compound & system & theory & remark & algebraically smaller principal strain of the electrode made commensurate with the film (compression negative) [%] & maximum principal strain of the electrode matched to the film (tensile positive) [%] \\
\hline
t-PbZr$_{0.5}$Ti$_{0.5}$O$_{3}$(001) (space group P4mm) between Rh-terminated RhAl(001) electrodes in short circuit & 16 cation planes thick, ending in (Zr,Ti)O2 below and PbO above, ordered alloy, CsCl-type RhAl strained to fit the film, abrupt single-domain model & r2SCAN+rVV10 & not checked against measurements & -5.2 & -5.2 \\
MFM capacitor at V = 0 (film: Pca21 ZrO$_{2}$ (111), both electrodes: Re (0001)) & 6 cation monolayers, misfit taken up by straining the hcp Re, atomically abrupt interfaces, no domain walls, polarization referred to the cubic fluorite structure & r2SCAN+rVV10 & not checked against measurements & -1.7 & 0.9 \\
ferroelectric orthorhombic (Pca2_1) ZrO$_{2}$(111) sandwiched between short-circuited Ag(111) electrodes & single-domain slab with 6 cation planes, fcc silver strained to fit it, atomically abrupt interfaces, polarization measured from the cubic fluorite structure & r2SCAN+rVV10 & not checked against measurements & -6.2 & -3.7 \\